orthorhombic Co3Ga2Ge2 (Immm, #71), (100)-oriented surface, 3.9 Å thick layer by optB88-vdW -> work function φ 4.9 eV
monoclinic Rb4Hg2O (C2/m, #12), (010)-oriented surface, 10.6 Å thick layer by HSE -> work function φ 1.9 eV
BaAgSi, thin film exposing the (11-20) face, about 11 Å thick, orientation given in the ordered crystal's axes, with gold in place of the outermost silver by vdW-DF3-opt1 -> work function φ 3.4 eV
rhombohedral Pt3Zn2 (R-3m, #166), (10-11)-oriented surface, 9.7 Å thick layer by HSE -> work function φ 4.8 eV
Mg2YNi, thin film exposing the (001) face, ~12 Å thick, indexed on the ordered crystal's axes by GGA-PBEsol -> work function φ 3.2 eV
ScPd4As2 (P42/mnm), (001) surface, 10.0 Å film by rMS-RPBEl -> work function φ 4.4 eV
Ba3SnCl2 (Immm), (100) surface, 9.5 Å film by GGA-PBEsol -> work function φ 2.4 eV
orthorhombic WMoC (Pca21, #29), (100)-oriented surface, 6.0 Å thick layer by BLYP -> work function φ 4.0 eV
monoclinic TaNi4Ga (C2/m, #12), (100)-oriented surface, 8.5 Å thick layer by optB88-vdW -> work function φ 4.6 eV
Ru2Si (C2/m), (100) surface, 4.9 Å film by r²SCAN -> work function φ 4.1 eV
tetragonal RuRh4Al5 (P4/mmm, #123), (110)-oriented surface, 6.3 Å thick layer by HSE -> work function φ 4.7 eV
Au2Al (Pnma), (001) surface, 8.9 Å film by LDA (remark: doubtful) -> work function φ 4.8 eV
FeGa2Al6 (P-62m), (10-10) surface, 6.1 Å film by GGA-PBEsol -> work function φ 4.4 eV
cubic Hf2Rh6C (Fm-3m, #225), (111)-oriented surface, 18.3 Å thick layer by HSE12 -> work function φ 5.1 eV
monoclinic La6GeTe5 (C2/m, #12), (010)-oriented surface, 20.2 Å thick layer by GGA-PBEsol -> work function φ 2.9 eV
orthorhombic Mg4La2IrRh (Amm2, #38), (010)-oriented surface, 4.1 Å thick layer by HSE12s -> work function φ 3.0 eV
hexagonal ThNiAl (P-62m, #189), (10-10)-oriented surface, 6.0 Å thick layer by HISS+SOC -> work function φ 3.0 eV
tetragonal yttrium tetraboride (YB4) (P4/mbm, #127), (101)-oriented surface, 5.2 Å thick layer by TM -> work function φ 4.0 eV [lab value: YB4 (phase not stated): work function = 3.2 eV (1530 to 1890 K, Richardson value, powder cathode on Ta after conditioning, thermionic emission)]
rhombohedral Sr2CuSi (R3m, #160), (11-20)-oriented surface, 8.3 Å thick layer by r²SCAN -> work function φ 2.8 eV
cubic Hf4AuS8 (F-43m, #216), (001)-oriented surface, 10.4 Å thick layer by GGA-PBEsol -> work function φ 4.7 eV
Ni2AlP (P21/c), (010) surface, 8.2 Å film by HSE -> work function φ 4.7 eV
rhombohedral LiRuO3 (R-3c, #167), (11-20)-oriented surface, 7.6 Å thick layer by GGA-PBEsol -> work function φ 5.6 eV
La5PSe4 (I4/mmm), (001) surface, 15.0 Å film by r²SCAN -> work function φ 2.2 eV
LaNiCuGa (R3m), (11-20) surface, 8.4 Å film by MS-B86bl -> work function φ 3.4 eV
tetragonal Ni4Zn3Ge (I4/mmm, #139), (100)-oriented surface, 3.8 Å thick layer by r²SCAN -> work function φ 4.5 eV
IrB3 (P63/mmc), (11-20) surface, 5.8 Å film by r²SCAN+SOC -> work function φ 5.5 eV
WCo3, thin film exposing the (100) face, film thickness ca. 8 Å, {0001} surface in the underlying hexagonal setting, Cu substitution at the outermost Co positions by GGA-PBEsol -> work function φ 5.1 eV
orthorhombic MnFe2Co3 (Cmmm, #65), (010)-oriented surface, 6.0 Å thick layer by r²SCAN -> work function φ 4.8 eV
trigonal Mg2Pd3Sn (P-3m1, #164), (10-10)-oriented surface, 3.9 Å thick layer by GGA-PBEsol -> work function φ 3.5 eV
tetragonal Ca2RhN2 (I4/mmm, #139), (001)-oriented surface, 18.4 Å thick layer by GGA-PBEsol -> work function φ 2.6 eV
monoclinic InSbTe4 (C2/m, #12), (010)-oriented surface, 8.6 Å thick layer by GGA-PBEsol -> work function φ 4.9 eV
triclinic Au3Ag2In2 (P-1, #2), (001)-oriented surface, 6.6 Å thick layer by MS-B86bl (remark: doubtful) -> work function φ 3.7 eV